Crystal & Space group & System & Functional & Tensile surface stress averaged over directions [N/m] \\
\hline
Li6 Na1 O8 Rb1 Si2 & C2/m, #12 & (100) face, terminated by Rb over 2 O & r²SCAN & -0.2 \\
Sb2S3 & C2/m & (100) surface, ending in S over SbS & r²SCAN+rVV10 & 0.0 \\
La4Ge3 & I-43d & (110) surface, ending in half a plane of La over LaGe & r²SCAN & 0.9 \\
Sc2Nb3Si4 & Pnma & (001) surface, ending in half a plane of Nb over 2 Si, Si, Si, Sc2Nb2, Sc2Nb2, Si, Si, 2 Si, 2 Nb and 2 Si & r²SCAN & 1.3 \\
Ge3 O1 Y5 & P6$_3$/mcm, #193 & (0001) face, terminated by a half-occupied layer of Y$_2$O over Y$_3$Ge$_3$ & r²SCAN & 0.3 \\
Nb1 Pd3 Zn2 & P4/mmm, #123 & (001) face, terminated by a half-occupied layer of Pd over Zn, Pd and Nb & r²SCAN & 0.7 \\
Dy1 Zn2 & Imma, #74 & (001) face, terminated by 2 Zn over Dy & r²SCAN & 0.1 \\
Sr2CoMoO6 & C2/m & (20-1) surface, ending in half a plane of Co over O & r²SCAN+U & -1.4 \\
Au2 Mg1 Y1 & Fm$\bar{3}$m, #225 & (110) face, terminated by Au2 Mg1 Y1 over Au2 Mg1 Y1 & r²SCAN & 1.5 \\
chalcopyrite In$_{0.5}$Ga$_{0.5}$Sb & - & (110) face, terminated by Sb over InGa & r²SCAN+rVV10 & 0.5 \\
B2 C2 La1 & P4/mbm, #127 & (100) face, terminated by a half-occupied layer of La over B & r²SCAN & -0.4 \\
Cu1 Fe1 Ge2 Mn1 & Pmma, #51 & (100) face, terminated by a half-occupied layer of FeGe$_2$ over MnCu & r²SCAN & 0.4 \\
copper iodate (Cu(IO$_3$)$_2$) & P2$_1$/m, #11 & (100) face, terminated by O over I and 4 O & r²SCAN+rVV10 & 0.5 \\
Li1 Nb10 O18 & P2$_1$/c, #14 & (010) face, terminated by a half-occupied layer of O over Nb, 2 Nb, 2 Nb, LiO$_8$, 2 Nb, 2 Nb, Nb, 10 O and Nb & r²SCAN & -0.4 \\
C1 F1 La1 & C2/m, #12 & (001) face, terminated by F over La & r²SCAN & 1.4 \\
In7AlAs8 & F-43m & (100) surface, ending in half a plane of In over 4 As & r²SCAN+rVV10 & 0.4 \\
Cr2 O16 P5 & P2/c, #13 & (100) face, terminated by a half-occupied layer of O over a half-occupied layer of O and O & r²SCAN & -0.1 \\
LaNiO3 & R-3c & (10-11) surface, ending in half a plane of LaO over O & r²SCAN & 0.3 \\
Rh1 Sb1 Sr1 & P2$_1$/c, #14 & (001) face, terminated by Rh over Sr & r²SCAN+rVV10 & 0.5 \\
Ag2 Ba1 Ge2 & I4/mmm, #139 & (001) face, terminated by a half-occupied layer of Ag over Ge & r²SCAN & -0.8 \\
ordered ZnTe$_{0.5}$Se$_{0.5}$ & Cm, #8 & (010) face, terminated by Zn$_2$TeSe over Zn$_2$TeSe & r²SCAN+rVV10 & 0.3 \\
perovskite MnVO$_3$ & - & (100) face, terminated by 2 O over MnO & r²SCAN & 0.1 \\
Ni1 P3 Si3 & P2$_1$, #4 & (001) face, terminated by P over SiP & r²SCAN & 2.6 \\
Co2 Pt1 & C2/m, #12 & (11$\bar{2}$) face, terminated by Co2 Pt1 over Co2 Pt1 & r²SCAN & 2.6 \\